{"formula": "OS3Si2", "sg": "C2", "xc": "DFT-PBEsol", "energy of formation [eV/atom]": -1.15}
{"formula": "Pd6Ag5Bi intermetallic", "sg": "Cmmm", "case": "(010) face, 18.7 Å film", "xc": "DFT-PBEsol", "density of states within about 0.2 eV of the Fermi level [states/eV per atom]": 0.324}
{"formula": "Sc3RuAl3Sn2 intermetallic", "sg": "P-62m", "xc": "DFT-HSE06", "density of states within about 0.2 eV of the Fermi level [states/eV per atom]": 0.203}
{"formula": "CaCuO2", "sg": "Cmcm", "xc": "PBEsol+DMFT", "largest lasting moment of a d shell in the paramagnet [μB]": 0.794, "largest instantaneous moment of a d shell [μB]": 0.921}
{"formula": "SrCa11", "sg": "P4/mmm", "case": "Ba substituting for Ca (site 3 of 5), 1 in 22", "xc": "PET-OMAD-S (machine-learned potential)", "substitution energy [eV]": 0.14}
{"formula": "ordered SrSn0.75Ge0.25", "sg": "Pmm2", "xc": "DFT (LDA)", "computed band gap [eV]": 0.00}
{"formula": "Mg2HfPd9 intermetallic", "sg": "P4/mmm", "case": "neutral antisite Pd on the Mg sublattice, 48-atom cell, from the pure elements", "xc": "r2SCAN+SOC", "remark": "doubtful: it includes the strain energy of another functional's geometry", "defect formation energy [eV]": 1.62}
{"formula": "scandium indium oxide (ScInO3)", "sg": "R3", "case": "substitutional Sn impurity at the In site (site 1 of 2), 1 in 8", "xc": "r2SCAN+rVV10", "remark": "doubtful: it includes the strain energy of another functional's geometry", "substitution energy [eV]": 1.60}
{"formula": "strontium iron boride (SrFeB)", "sg": "P4/nmm", "case": "(100) face, 9.2 Å film", "xc": "DFT-HSE06", "net moment [μB/atom]": 0.63}
{"formula": "Fe3CoPt4 intermetallic", "sg": "P4/mmm", "case": "(110) face, 9.5 Å film", "xc": "DFT-HSE06", "remark": "doubtful: the cells may be in different spin or electronic states, so their differences needn't come from the stated change", "density of states within about 0.2 eV of the Fermi level [states/eV per atom]": 0.320, "spin polarisation near the Fermi level [%]": -39.93, "largest spin moment on one atom [μB]": 3.654}
{"formula": "cesium beryllium fluoride (CsBeF3)", "sg": "P2_12_12_1", "case": "(100) face, 9.6 Å film", "xc": "sX-LDA", "ionization energy [eV]": 9.07}
{"formula": "titanium platinum nickel germanide (Ti3Pt2NiGe3)", "sg": "P3m1", "xc": "mTASK", "computed widest gap near the Fermi level [eV]": 1.042, "computed gap between filled and empty levels [eV]": 1.042}
{"formula": "boron carbide (B13C2)", "case": "substitutional N impurity at the B site (next to 6 B), 1.92% N", "xc": "DFT-PBEsol", "remark": "doubtful: the cell isn't fully relaxed", "density of states within about 0.4 eV of the Fermi level [states/eV per atom]": 0.148}
{"formula": "ordered W0.1875Mo0.8125", "sg": "Amm2", "case": "neutral vacant Mo site (site 2 of 7), 32-atom cell, Mo-rich", "xc": "DFT-r2SCAN", "remark": "doubtful", "defect formation energy [eV]": 3.17}
{"formula": "calcium lanthanum aluminum silicide (CaLaAl2Si2)", "sg": "P-3m1", "xc": "HISS+SOC", "density of states within about 0.4 eV of the Fermi level [states/eV per atom]": 0.324}
{"formula": "Mo2NbSe4Te4Ti", "sg": "Pm", "xc": "r2SCAN+rVV10", "volume [Å³/atom]": 24.0}
{"formula": "scandium platinum silicide (ScPt2Si)", "sg": "Cmcm", "xc": "mBEEF", "remark": "doubtful: it includes the strain energy of another functional's geometry", "energy of formation [eV/atom]": -1.25}
{"formula": "PdAu4Ag3 intermetallic", "case": "thin film exposing the (100) face, about 10 Å thick ({110} on the underlying tetragonal axes), with Li for the outermost Ag", "xc": "DFT-PBEsol", "work function [eV]": 4.37}
{"formula": "LiRuF6", "sg": "P312", "case": "neutral Xe interstitial, 24-atom cell", "xc": "DFT-HSE06", "computed gap between filled and empty levels [eV]": 1.783, "net spin moment of the cell [μB]": 7, "largest spin moment on one atom [μB]": 2.255}
{"formula": "Nb4NiInC2", "sg": "P-6m2", "case": "neutral In-on-Nb antisite (site 2 of 2), 32-atom cell, from the pure elements", "xc": "OFR2", "remark": "doubtful: it includes the strain energy of another functional's geometry", "defect formation energy [eV]": 2.12}
{"formula": "Ta8Zn intermetallic", "case": "thin film exposing the (110) face, about 14 Å thick", "xc": "DFT-PBEsol", "work function [eV]": 4.91}
{"formula": "palladium sulfide (Pd3S)", "sg": "Cmcm", "case": "substitutional P impurity at the S site, 1 in 8", "xc": "PET-OMAD-S (machine-learned potential)", "substitution energy [eV]": -0.47}
{"formula": "AsCuGeS", "sg": "R3m", "case": "substitutional P impurity at the As site, 12.5% P", "xc": "DFT (LDA)", "density of states within about 0.4 eV of the Fermi level [states/eV per atom]": 0.109}
{"formula": "CaMgAu4In2", "sg": "R-3m", "case": "(11-20) surface, 4.8 Å film", "xc": "DFT-r2SCAN", "surface energy [J/m2]": 0.75}